r²SCAN predicts that an In atom (neighbours O at 2.03, 2.10, 2.13 and 2.18 Å; H at 1.94 Å; nearest metal In at 3.21 Å; 1.94 Å from the defect) at an O vacancy holding one H (charge -1; as H on metal; the missing O was bonded to 3 In and 1 Zn; nearest metals In at 1.7 Å, Zn at 2.0 Å, In at 2.5 Å, In at 2.7 Å and In at 2.8 Å) in amorphous InGaZnO4 with a low mass density of 5.53 g cm⁻³ (remark: not checked against measurements; a learned potential made the glass; it may ionize in a larger cell; metals trap two of the electrons, and in HSE06 such forms are almost never as stable as charge +1; without the cell's charged background, about 0.2 eV higher per unit of positive charge; with the core hole its sign may differ) has an initial-state In 1s binding energy relative to the average for indium in the defect-free film of -0.09 eV and an In 1s binding energy shift in the initial-state approximation, relative to the same atom without the defect of -0.07 eV.